Simulation summary

- ZrIr2In in P4/mmm, Hf substituting for Zr, 1 in 8: r²SCAN cell length a 4.324 Å, c-axis lattice parameter 3.660 Å, mean dopant–neighbour distance over the 12 closest atoms 2.900 Å, atomic volume change ΔΩ/Ω_0 -0.166 %
- Ge2N2O in Cmc21, Pb substituting for Ge, 1 in 12: r²SCAN cell length a 9.448 Å, unit-cell edge length b 5.823 Å, c-axis lattice parameter 5.182 Å, mean dopant–neighbour distance over the 4 closest atoms 2.087 Å, atomic volume change ΔΩ/Ω_0 3.269 %
- SrSnTeO6 in P312, indium substitutional on tin, 1-in-6 replacement: r²SCAN cell length a 5.336 Å, c-axis lattice parameter 5.354 Å, mean dopant–neighbour distance over the 6 closest atoms 2.144 Å, atomic volume change ΔΩ/Ω_0 0.417 %
- BeSnPAs in I2_12_12_1: r²SCAN cell length a 5.512 Å, unit-cell edge length b 5.517 Å, c-axis lattice parameter 11.07 Å
- ZrSn2S2Se4 in P3m1, Bi substituting for Sn (next to 3 S and 3 Se), 1 in 8: r2SCAN+D3(BJ) cell length a 3.784 Å, c-axis lattice parameter 18.36 Å, mean dopant–neighbour distance over the 6 closest atoms 2.771 Å, atomic volume change ΔΩ/Ω_0 1.042 %
- Ni9AlGe2 in P4/mmm: r²SCAN cell length a 3.529 Å, c-axis lattice parameter 10.61 Å
- potassium hexabromotellurate in P2_1/c, iodine substitutional on bromine (site 2 of 3), 1-in-24 replacement: HSE06 cell length a 7.645 Å, unit-cell edge length b 8.128 Å, c-axis lattice parameter 13.09 Å, mean shortest interatomic distance from the doping site 2.907 Å, atomic volume change ΔΩ/Ω_0 1.180 %
- BaAuGa2, (001) slab, ≈14-Å-thick layer, indices in the ordered crystal's lattice basis: PBEsol cell length a 4.353 Å, unit-cell edge length b 12.19 Å, mean nearest-neighbor separation 2.789 Å, thickness t measured between outermost atomic centres 12.93 Å